* Al2Ga2N3As in Cmm2, orthorhombic: DFT-HSE06 calculated E_gap 0.29 eV
* AsTe2 in C2/m, monoclinic: PBEsol+D3(BJ) lowest Γ-point phonon frequency excluding acoustic modes (imaginary reported as negative) 39.19 cm^-1
* ZnCaSbH in R-3m, rhombohedral: PET-MAD-S 1.6 (machine-learned potential) bulk modulus 45 GPa
* AgYLaSr in P4mm, tetragonal: DFT-PBEsol density of states within about 0.2 eV of the Fermi energy 1.173 states/eV per atom, average vF 2.664 10⁵ m/s, Hill-averaged shear modulus GH 16.83 GPa, VRH Young's modulus 42.85 GPa, c11 59.88 GPa, c12 14.18 GPa
* WSnCu6SeS7 in R3m, rhombohedral: DFT-PBEsol calculated E_gap 0.30 eV
* AuAgPd2 in P2/m, monoclinic: DFT-r2SCAN E_form -0.10 eV per atom
* Pb3MgSnTe5 in R3m: BEEF-vdW atomic volume 34.1 Å³ per atom
* TaNb5Mo4Rh2 in I4/mmm: DFT-PBEsol calculated E_gap 0.00 eV
* Lu3MgC in Pm-3m, cubic, cell parameters taken from MgY3C: DFT-PBEsol density of states within about 0.2 eV of the Fermi energy 1.138 states/eV per atom
* BaNa2SiTe4 in I-42m, tetragonal: DFT-PBEsol (remark: doubtful: the cell is unstable against strain in DFT) c11 43.54 GPa, c12 15.48 GPa, c13 12.88 GPa, c33 33.50 GPa, c44 7.94 GPa
* Ge3Ga3Sb3SeS2 in P31m, -1% uniaxial strain along [11-20]: DFT (LDA) calculated smallest direct gap 0.334 eV
* Cu2TiMg in P4/mmm, tetragonal: DFT-HSE06 density of states within about 0.2 eV of the Fermi energy 0.418 states/eV per atom, spin polarization around the Fermi energy 14.48 %, maximum spin magnetic moment on a single atom 0.650 Bohr magnetons
* GaHg2CuTe2S2 in P1, triclinic: DFT-HSE06 hole eff. mass (directional harmonic avg.) 0.178 m0, energy of mixing ΔE_mix (reference states: CuHg2GaTe4 and CuHg2GaS4, both in space group I-4) 25.23 meV atom⁻¹
* Ga2Ag2SSe3 in C2, monoclinic: SevenNet-0 (machine-learned potential) atomic volume 24.8 Å³ per atom
* double perovskite Ba2ScNbO6 in Fm-3m: DD-r2SCANH calculated smallest direct gap 4.872 eV
* VHf3CN3 in I4mm, tetragonal: TPSS (remark: not the ground state; doubtful: it includes the strain energy of another functional's geometry) E_form -1.49 eV per atom